Computed values

| Crystal | Case | Functional | Remark | Energy of the transition state relative to the neutral dangling bond alone, H2 in the gas and a hole at the valence edge of Si0.5Ge0.5 [eV] |
|---|---|---|---|---|
| SiO2 on pseudomorphic Si0.5Ge0.5(001) with the in-plane lattice constant of Si | Si dangling bond (backed by two Si and one Ge, a model of the Pb1 centre) near the interface, 1.0 Å into the Si0.5Ge0.5 from interface 1, total charge +1, reaction: Si-H + H on an anion → bare Si + H2 | HSE06 | one path at one site in one model; this method missed its lab check | 0.67 |